DFT results

One Ar atom in amorphous Al2O3 (at one cell's bottleneck, in a ring of 6 Al and 6 O atoms, centred 1.42 Å from the nearest atom of the undisturbed glass, closest contact Ar to Al 2.45 Å, at the transition state) was studied in r2SCAN+rVV10 (remark: a learned potential made the glass; bonds of the glass change), where its Bader effective charge of argon equals -0.06 e, its Δr_max of the host atoms equals 1.29 Å, its strain energy E_strain of the host glass equals 3.13 eV and its residual network strain energy once the penetrant is removed equals 0.17 eV. Within DD-RSH-CAM, As_Hf in ferroelectric orthorhombic hafnium oxide is found to have a minimum As–O interatomic distance in charge state +1 of 1.78 Å, an As displacement from the ideal lattice site, charge state +1 of 0.28 Å, a minimum As–O interatomic distance in charge state -1 of 1.80 Å and an As displacement from the ideal lattice site, charge state -1 of 0.41 Å. the gas-phase dissociative ionization e⁻ + n-C3F7I → CF2ICF2 + CF3⁺ + 2 e⁻ (parent molecule: heptafluoro-1-iodopropane) was studied in ωB97M-V//ωB97X-D3(BJ), where its 0 K thermochemical limit for the reaction equals 12.83 eV. the separation of the isolated, weakly bound cluster anion NHBr2⁻ into NBr2 and H⁻ was studied in ωB97M-V//ωB97X-D3(BJ) (remark: not checked against measurements), where its fragmentation energy at 0 K equals 5.02 eV. Within transition-state theory with Eckart tunneling on PW6B95-D3(BJ)//ωB97X-D3(BJ), the exchange reaction B(CH3)3(g) + AlCl3(g) → BCl(CH3)2(g) + Al(CH3)Cl2(g) (remark: not checked against measurements) is found to have a log10 of the high-pressure-limit rate constant (cm³ molecule⁻¹ s⁻¹) at 100 °C of -18.0, a log10 of the high-pressure-limit rate constant (cm³ molecule⁻¹ s⁻¹) at 200 °C of -17.3, a log10 of the high-pressure-limit rate constant (cm³ molecule⁻¹ s⁻¹) at 300 °C of -16.7 and a log10 of the high-pressure-limit rate constant (cm³ molecule⁻¹ s⁻¹) at 400 °C of -16.3. the gas-phase ion-pair formation e⁻ + SiH3(vinyl) → SiH2(vinyl)⁺ + H⁻ + e⁻ was studied in CCSD(T)//ωB97X-D3(BJ) (remark: not checked against measurements), where its 0 K thermochemical limit for the reaction equals 10.29 eV. Within DFT (PBEsol), perovskite CaTiO3 with 6 Y for Ca and 6 Al for Ti in 8 formula units (one quasi-random cell, stress-free) (remark: not checked against measurements; the perovskite cell's tilts and polarity may come from its cation order) is found to have a total energy relative to the perovskite end members (0.25 CaTiO3 + 0.75 YAlO3) of 50.8 meV per formula unit. An O atom (neighbours Ga at 1.96 Å (which has 4 O), Ga at 2.00 Å (4 O), Ga at 2.02 Å (5 O), In at 2.17 Å (5 O); 2.41 Å from the defect) at an O vacancy (charge +2; the missing O was bonded to 1 In, 2 Ga and 1 Zn; nearest metals In at 2.3 Å, Zn at 2.3 Å, Ga at 2.4 Å, Ga at 2.7 Å and Ga at 2.9 Å) in amorphous InGaZnO4 was studied in r2SCAN ΔSCF (remark: not checked against measurements; a learned potential made the glass; includes a lasting rearrangement of the glass; without the cell's charged background, about 0.2 eV higher per unit of positive charge), where its O 1s core-level shift (CLS) from the mean O binding energy in the pristine film equals 1.04 eV. Within LAK on r2SCAN geometries, an O atom (bonded to 1 In, 1 Ga and 1 Zn at 1.87 to 2.13 Å) in amorphous In-Ga-Zn oxide (In:Ga:Zn = 3:1:2) (defect-free, quenched sample 5) (remark: such values missed their lab check; a learned potential made the glass) is found to have a C_Q (e²qQ/h) of ¹⁷O of 3.24 MHz. the surface-bound H atom on a slab of IrAl(110) with Al and Ir in the top layer (H areal density 2.0 nm⁻², minimum-energy site) was studied in r2SCAN+rVV10 on rescaled rev-vdW-DF2 geometries (remark: the same calculation in rev-vdW-DF2 missed its lab check on pure metals), where its adsorption energy per H atom with respect to H2 gas (negative when exothermic) equals -0.72 eV. The reaction O-H* + HfCl4 → O-HfCl3* + HCl at a full inhibitor layer of butanethiol (bound by BuSH + OH* → C4H9S* + H2O; 3.1 per nm²), less one molecule per cell, on a-Ta2O5 (4.7 OH/nm²) (10 Pa gas pressure, 1.27 nm² cell) was studied in transition-state theory on rev-vdW-DF2//r2SCAN+rVV10 (remark: not checked against measurements; an unconfirmed saddle; one patch of a glass that a learned potential made; the separated products may be too high; the slab has a lower form; with estimated vibrations), where its common logarithm of the net per-site reaction rate in s⁻¹ at 150 °C, competition from other reactions ignored equals 4.0, its common logarithm of the net per-site reaction rate in s⁻¹ at 250 °C, competition from other reactions ignored equals 4.1 and its common logarithm of the net per-site reaction rate in s⁻¹ at 350 °C, competition from other reactions ignored equals 4.1. Within RPBE, an isolated Au adatom on Cu(100) (without surface reaction) (remark: the same calculation in r2SCAN+rVV10 missed its lab check) is found to have an adatom binding energy Eb, free-atom reference (positive = bound) of 2.66 eV.